Relaxed structures from a DFT study of Pt(CH3)2(cod) adsorbed on Pt(111)

They can include metastable forms and reference structures, such as a clean host or a free molecule. Learned potentials proposed many of the starting structures, and made any amorphous part.

A slab (C10H18Pt101), relaxed in rev-vdW-DF2 with the first 50 atoms held:
129
Lattice="13.9799 0 0 -6.99 12.107 0 0 0 25" pbc="T T F"
Pt 0 0 6
Pt 2.796 0 6
Pt 5.592 0 6
Pt 8.388 0 6
Pt 11.184 0 6
Pt -1.398 2.421 6
Pt 1.398 2.421 6
Pt 4.194 2.421 6
Pt 6.99 2.421 6
Pt 9.786 2.421 6
Pt -2.796 4.843 6
Pt 0 4.843 6
Pt 2.796 4.843 6
Pt 5.592 4.843 6
Pt 8.388 4.843 6
Pt -4.194 7.264 6
Pt -1.398 7.264 6
Pt 1.398 7.264 6
Pt 4.194 7.264 6
Pt 6.99 7.264 6
Pt -5.592 9.686 6
Pt -2.796 9.686 6
Pt 0 9.686 6
Pt 2.796 9.686 6
Pt 5.592 9.686 6
Pt 0 1.614 8.283
Pt 2.796 1.614 8.283
Pt 5.592 1.614 8.283
Pt 8.388 1.614 8.283
Pt 11.184 1.614 8.283
Pt -1.398 4.036 8.283
Pt 1.398 4.036 8.283
Pt 4.194 4.036 8.283
Pt 6.99 4.036 8.283
Pt 9.786 4.036 8.283
Pt -2.796 6.457 8.283
Pt 0 6.457 8.283
Pt 2.796 6.457 8.283
Pt 5.592 6.457 8.283
Pt 8.388 6.457 8.283
Pt -4.194 8.878 8.283
Pt -1.398 8.878 8.283
Pt 1.398 8.878 8.283
Pt 4.194 8.878 8.283
Pt 6.99 8.878 8.283
Pt -5.592 11.3 8.283
Pt -2.796 11.3 8.283
Pt 0 11.3 8.283
Pt 2.796 11.3 8.283
Pt 5.592 11.3 8.283
Pt 1.412 0.795 10.534
Pt 4.203 0.806 10.549
Pt 9.784 0.795 10.538
Pt 12.59 0.799 10.539
Pt 0.004 3.221 10.532
Pt 11.181 3.22 10.538
Pt -1.395 5.646 10.526
Pt 1.401 5.647 10.533
Pt 4.202 5.649 10.539
Pt 9.792 5.649 10.538
Pt 7.001 5.652 10.539
Pt 2.798 8.069 10.538
Pt 5.599 8.075 10.542
Pt 8.402 8.073 10.544
Pt 4.192 10.489 10.539
Pt 7.012 10.487 10.541
Pt 6.989 0.807 10.555
Pt 2.812 3.221 10.555
Pt 5.607 3.228 10.558
Pt 8.382 3.216 10.56
Pt -2.784 8.088 10.564
Pt 0.003 8.089 10.562
Pt -4.15 10.473 10.594
Pt -1.393 10.496 10.582
Pt 1.372 10.476 10.578
Pt 8.416 0.003 12.821
Pt -1.391 2.411 12.832
Pt 1.395 2.423 12.825
Pt 9.799 2.42 12.844
Pt 0.01 4.825 12.829
Pt 8.394 4.836 12.838
Pt 11.186 4.824 12.831
Pt 2.8 4.854 12.834
Pt 5.609 4.878 12.827
Pt -1.391 7.207 12.796
Pt -4.183 7.254 12.834
Pt 1.408 7.255 12.828
Pt 4.202 7.274 12.835
Pt 7.006 7.272 12.834
Pt -5.576 9.677 12.849
Pt 2.807 9.677 12.831
Pt 5.607 9.688 12.834
Pt -6.978 12.099 12.836
Pt -4.199 12.105 12.829
Pt 4.214 12.101 12.834
Pt 5.6 0.024 12.871
Pt 7.01 2.42 12.921
Pt 4.189 2.468 12.859
Pt -2.751 9.677 13.029
Pt -0.016 9.688 13.001
H 1.075 11.908 14.841
Pt 5.296 1.681 15.047
C -0.613 9.501 15.036
H -0.409 8.42 15.13
C -2.111 9.655 15.077
H -3.084 11.594 15.11
H -2.546 8.676 15.338
H 3.052 3.029 15.508
H 5.203 4.247 15.654
H 2.783 1.274 15.796
H 6.89 3.622 15.751
H 1.326 9.643 15.831
C -2.871 10.762 15.805
C 0.752 11.665 15.901
C 3.45 2.126 15.985
C 5.844 3.438 16.028
C 0.378 10.187 15.978
H -3.863 10.342 16.038
C 6.846 0.63 16.413
H 1.7 11.79 16.456
H 7.401 1.528 16.705
C 5.556 0.525 16.957
H 0.066 9.951 17.014
H 3.589 2.292 17.06
H 5.728 3.322 17.115
C -2.305 11.395 17.095
H 5.322 1.288 17.706
H -1.779 10.645 17.709
H -3.177 11.701 17.692

A slab (C10H18Pt101), relaxed in rev-vdW-DF2 with the first 50 atoms held:
129
Lattice="13.9799 0 0 -6.99 12.107 0 0 0 25" pbc="T T F"
Pt 0 0 6
Pt 2.796 0 6
Pt 5.592 0 6
Pt 8.388 0 6
Pt 11.184 0 6
Pt -1.398 2.421 6
Pt 1.398 2.421 6
Pt 4.194 2.421 6
Pt 6.99 2.421 6
Pt 9.786 2.421 6
Pt -2.796 4.843 6
Pt 0 4.843 6
Pt 2.796 4.843 6
Pt 5.592 4.843 6
Pt 8.388 4.843 6
Pt -4.194 7.264 6
Pt -1.398 7.264 6
Pt 1.398 7.264 6
Pt 4.194 7.264 6
Pt 6.99 7.264 6
Pt -5.592 9.686 6
Pt -2.796 9.686 6
Pt 0 9.686 6
Pt 2.796 9.686 6
Pt 5.592 9.686 6
Pt 0 1.614 8.283
Pt 2.796 1.614 8.283
Pt 5.592 1.614 8.283
Pt 8.388 1.614 8.283
Pt 11.184 1.614 8.283
Pt -1.398 4.036 8.283
Pt 1.398 4.036 8.283
Pt 4.194 4.036 8.283
Pt 6.99 4.036 8.283
Pt 9.786 4.036 8.283
Pt -2.796 6.457 8.283
Pt 0 6.457 8.283
Pt 2.796 6.457 8.283
Pt 5.592 6.457 8.283
Pt 8.388 6.457 8.283
Pt -4.194 8.878 8.283
Pt -1.398 8.878 8.283
Pt 1.398 8.878 8.283
Pt 4.194 8.878 8.283
Pt 6.99 8.878 8.283
Pt -5.592 11.3 8.283
Pt -2.796 11.3 8.283
Pt 0 11.3 8.283
Pt 2.796 11.3 8.283
Pt 5.592 11.3 8.283
Pt 1.404 0.807 10.536
Pt 4.201 0.806 10.54
Pt 7.001 0.807 10.544
Pt 2.789 3.221 10.54
Pt 5.612 3.221 10.54
Pt 4.193 5.631 10.541
Pt 7.003 5.633 10.533
Pt 9.805 5.635 10.547
Pt 2.795 8.051 10.534
Pt 5.59 8.054 10.533
Pt 8.39 8.062 10.53
Pt -4.188 10.486 10.538
Pt -1.388 10.49 10.541
Pt 1.407 10.491 10.537
Pt 4.2 10.484 10.524
Pt 6.992 10.485 10.533
Pt 9.796 0.823 10.565
Pt 12.592 0.819 10.55
Pt -0.034 3.215 10.604
Pt 8.431 3.208 10.594
Pt 11.192 3.219 10.591
Pt -1.392 5.634 10.559
Pt 1.383 5.619 10.557
Pt -2.779 8.064 10.553
Pt 0.002 8.059 10.556
Pt 1.404 2.409 12.837
Pt 4.205 2.414 12.831
Pt 7.004 2.412 12.849
Pt 2.809 4.826 12.846
Pt 5.601 4.827 12.837
Pt 8.381 4.846 12.834
Pt 1.432 7.25 12.827
Pt 4.21 7.239 12.837
Pt 6.991 7.247 12.833
Pt 9.77 7.275 12.81
Pt 5.614 9.642 12.831
Pt -5.577 9.673 12.832
Pt -2.786 9.691 12.836
Pt 0.014 9.682 12.834
Pt 2.8 9.651 12.828
Pt 4.201 12.016 12.775
Pt -6.959 12.07 12.812
Pt -4.179 12.101 12.834
Pt -1.385 12.104 12.835
Pt 1.407 12.094 12.83
Pt 0.028 4.837 12.931
Pt -2.779 4.868 12.876
Pt -1.385 7.282 12.876
Pt 9.803 2.44 13.031
Pt 12.571 2.376 13.006
H 11.666 0.696 14.78
C 11.851 1.792 14.915
C 10.478 2.381 15.059
H 0.535 3.061 15.129
H 10.451 4.543 15.051
Pt -1.306 5.92 15.067
H 9.784 1.608 15.438
H -2.731 8.134 15.39
C 10.218 3.711 15.748
H 1.006 6.933 15.725
H -0.232 8.241 15.715
H -0.416 0.943 15.802
H -3.739 6.698 15.801
H 9.131 3.779 15.916
C -2.763 7.184 15.939
C -1.033 1.841 15.982
C -0.007 7.22 16.042
C -0.038 2.991 16.077
C -0.467 4.353 16.521
H 0.725 2.689 16.823
H 0.387 4.941 16.872
H 12.465 1.678 16.965
C -1.713 4.792 16.99
H -2.554 7.356 17.003
C 10.95 4.036 17.071
H -0.127 7.127 17.132
H 11.089 3.126 17.68
H 10.267 4.674 17.651
H -1.655 5.608 17.715

A slab (C10H18Pt101), relaxed in rev-vdW-DF2 with the first 50 atoms held:
129
Lattice="13.9799 0 0 -6.99 12.107 0 0 0 25" pbc="T T F"
Pt 0 0 6
Pt 2.796 0 6
Pt 5.592 0 6
Pt 8.388 0 6
Pt 11.184 0 6
Pt -1.398 2.421 6
Pt 1.398 2.421 6
Pt 4.194 2.421 6
Pt 6.99 2.421 6
Pt 9.786 2.421 6
Pt -2.796 4.843 6
Pt 0 4.843 6
Pt 2.796 4.843 6
Pt 5.592 4.843 6
Pt 8.388 4.843 6
Pt -4.194 7.264 6
Pt -1.398 7.264 6
Pt 1.398 7.264 6
Pt 4.194 7.264 6
Pt 6.99 7.264 6
Pt -5.592 9.686 6
Pt -2.796 9.686 6
Pt 0 9.686 6
Pt 2.796 9.686 6
Pt 5.592 9.686 6
Pt 0 1.614 8.283
Pt 2.796 1.614 8.283
Pt 5.592 1.614 8.283
Pt 8.388 1.614 8.283
Pt 11.184 1.614 8.283
Pt -1.398 4.036 8.283
Pt 1.398 4.036 8.283
Pt 4.194 4.036 8.283
Pt 6.99 4.036 8.283
Pt 9.786 4.036 8.283
Pt -2.796 6.457 8.283
Pt 0 6.457 8.283
Pt 2.796 6.457 8.283
Pt 5.592 6.457 8.283
Pt 8.388 6.457 8.283
Pt -4.194 8.878 8.283
Pt -1.398 8.878 8.283
Pt 1.398 8.878 8.283
Pt 4.194 8.878 8.283
Pt 6.99 8.878 8.283
Pt -5.592 11.3 8.283
Pt -2.796 11.3 8.283
Pt 0 11.3 8.283
Pt 2.796 11.3 8.283
Pt 5.592 11.3 8.283
Pt 6.999 0.808 10.537
Pt 9.794 0.803 10.543
Pt 8.395 3.221 10.536
Pt -1.399 5.644 10.538
Pt 1.401 5.643 10.525
Pt 4.203 5.647 10.53
Pt 6.996 5.64 10.534
Pt 9.791 5.635 10.538
Pt -2.797 8.062 10.536
Pt -0.004 8.067 10.538
Pt 2.8 8.067 10.54
Pt 5.602 8.074 10.54
Pt 8.392 8.067 10.534
Pt -4.186 10.493 10.524
Pt -1.397 10.497 10.535
Pt 1.4 10.486 10.543
Pt 4.197 10.489 10.54
Pt 1.394 0.805 10.551
Pt 4.205 0.845 10.601
Pt 12.59 0.804 10.567
Pt 0.013 3.222 10.551
Pt 2.824 3.203 10.605
Pt 5.575 3.213 10.588
Pt 11.209 3.212 10.57
Pt 6.992 10.505 10.557
Pt 7.013 2.412 12.826
Pt 9.791 2.413 12.845
Pt 8.392 4.833 12.838
Pt 11.181 4.837 12.84
Pt -0.004 4.86 12.823
Pt 2.781 4.876 12.786
Pt 5.611 4.857 12.813
Pt 9.788 7.249 12.834
Pt -1.4 7.256 12.837
Pt 1.396 7.275 12.832
Pt 4.202 7.268 12.833
Pt 6.998 7.26 12.833
Pt -2.788 9.657 12.825
Pt 0.009 9.665 12.837
Pt 2.8 9.677 12.839
Pt 5.594 9.683 12.841
Pt 8.378 9.657 12.829
Pt -4.205 12.06 12.782
Pt -1.368 12.066 12.818
Pt 1.404 12.094 12.84
Pt 4.181 12.083 12.838
Pt 1.373 2.42 12.865
Pt 12.56 2.411 12.914
Pt 6.988 12.09 12.927
Pt 4.162 2.397 13.189
H -4.426 12.001 14.682
H 1.902 3.62 15.042
Pt -0.104 1.754 15.063
H 4.759 3.999 15.221
C 4.58 1.901 15.323
H 5.678 1.904 15.309
C 4.013 3.195 15.272
H -1.916 3.619 15.558
C 2.703 0.031 15.81
H 11.415 1.172 15.821
C 2.683 3.669 15.822
H -0.267 4.304 15.763
H 5.462 11.806 15.819
H -2.191 11.971 15.779
C 4.078 0.66 16.03
C -0.926 3.456 16
H 2.805 4.744 16.032
C 12.382 0.752 16.122
H -4.219 11.086 16.132
C 1.439 0.563 16.382
H -6.248 11.876 16.663
C 1.165 1.824 16.931
H 4.219 0.853 17.113
C 2.117 2.994 17.086
H -1.013 3.309 17.084
H 12.531 0.867 17.206
H 1.563 3.773 17.631
H 0.386 1.819 17.698
H 2.935 2.691 17.765

A slab (C10H18Pt101), relaxed in rev-vdW-DF2 with the first 50 atoms held:
129
Lattice="13.9799 0 0 -6.99 12.107 0 0 0 25" pbc="T T F"
Pt 0 0 6
Pt 2.796 0 6
Pt 5.592 0 6
Pt 8.388 0 6
Pt 11.184 0 6
Pt -1.398 2.421 6
Pt 1.398 2.421 6
Pt 4.194 2.421 6
Pt 6.99 2.421 6
Pt 9.786 2.421 6
Pt -2.796 4.843 6
Pt 0 4.843 6
Pt 2.796 4.843 6
Pt 5.592 4.843 6
Pt 8.388 4.843 6
Pt -4.194 7.264 6
Pt -1.398 7.264 6
Pt 1.398 7.264 6
Pt 4.194 7.264 6
Pt 6.99 7.264 6
Pt -5.592 9.686 6
Pt -2.796 9.686 6
Pt 0 9.686 6
Pt 2.796 9.686 6
Pt 5.592 9.686 6
Pt 0 1.614 8.283
Pt 2.796 1.614 8.283
Pt 5.592 1.614 8.283
Pt 8.388 1.614 8.283
Pt 11.184 1.614 8.283
Pt -1.398 4.036 8.283
Pt 1.398 4.036 8.283
Pt 4.194 4.036 8.283
Pt 6.99 4.036 8.283
Pt 9.786 4.036 8.283
Pt -2.796 6.457 8.283
Pt 0 6.457 8.283
Pt 2.796 6.457 8.283
Pt 5.592 6.457 8.283
Pt 8.388 6.457 8.283
Pt -4.194 8.878 8.283
Pt -1.398 8.878 8.283
Pt 1.398 8.878 8.283
Pt 4.194 8.878 8.283
Pt 6.99 8.878 8.283
Pt -5.592 11.3 8.283
Pt -2.796 11.3 8.283
Pt 0 11.3 8.283
Pt 2.796 11.3 8.283
Pt 5.592 11.3 8.283
Pt 1.407 0.806 10.54
Pt 4.199 0.802 10.537
Pt 6.987 0.812 10.535
Pt 9.79 0.814 10.537
Pt 12.589 0.805 10.537
Pt 0.009 3.231 10.539
Pt 2.798 3.237 10.532
Pt 5.586 3.237 10.537
Pt 8.389 3.232 10.542
Pt 11.191 3.228 10.542
Pt -1.398 5.649 10.536
Pt 6.993 5.652 10.542
Pt 9.788 5.651 10.542
Pt -2.792 8.073 10.536
Pt 8.384 8.077 10.536
Pt -4.185 10.495 10.534
Pt 6.988 10.493 10.53
Pt 1.399 5.667 10.553
Pt 4.198 5.675 10.575
Pt 0.019 8.066 10.566
Pt 2.813 8.058 10.597
Pt 5.576 8.063 10.573
Pt -1.363 10.476 10.573
Pt 1.408 10.489 10.561
Pt 4.177 10.485 10.56
Pt 0.011 0.011 12.835
Pt 2.803 0.001 12.837
Pt 5.593 0.016 12.835
Pt 11.196 0.025 12.83
Pt 8.387 0.056 12.822
Pt -1.391 2.428 12.836
Pt 1.399 2.414 12.835
Pt 4.194 2.421 12.832
Pt 6.989 2.438 12.834
Pt 9.793 2.442 12.838
Pt -2.797 4.844 12.839
Pt -0.005 4.841 12.831
Pt 2.791 4.823 12.812
Pt 5.596 4.843 12.832
Pt 8.39 4.851 12.84
Pt -4.192 7.268 12.831
Pt -1.414 7.251 12.823
Pt 7.003 7.271 12.828
Pt -5.586 9.694 12.83
Pt -2.8 9.687 12.824
Pt 5.615 9.709 12.812
Pt 1.402 7.245 12.912
Pt 0.028 9.69 12.899
Pt 2.809 9.721 12.877
Pt 4.196 7.264 13.047
H 2.237 5.293 15.034
H -1.092 9.944 15.027
C 4.352 7.446 15.139
Pt 1.589 8.917 15.089
H 4.245 9.577 15.142
H 5.459 7.558 15.168
H 4.534 5.336 15.529
H 0.962 11.47 15.538
H -1.023 8.241 15.6
C 3.759 8.725 15.641
C -0.53 9.221 15.636
H 2.727 11.251 15.797
C 3.98 6.202 15.928
H 0.446 6.571 15.894
C 2.495 5.836 15.968
C 1.732 10.84 16.004
C 1.451 6.893 16.189
H -0.477 9.625 16.654
H 2.337 5.088 16.773
H 4.366 6.351 16.954
C 1.524 7.946 17.126
H 1.551 10.755 17.083
C 3.851 8.93 17.157
H 3.801 10.009 17.351
H 4.854 8.607 17.495
H 0.577 8.272 17.555
C 2.748 8.229 17.964
H 3.108 7.277 18.392
H 2.461 8.856 18.82
